Formula; Symmetry; Method; DOS within ~0.4 eV of E_F [states/eV per atom]
TiCuAl₂; R3̄m; HISS; 0.564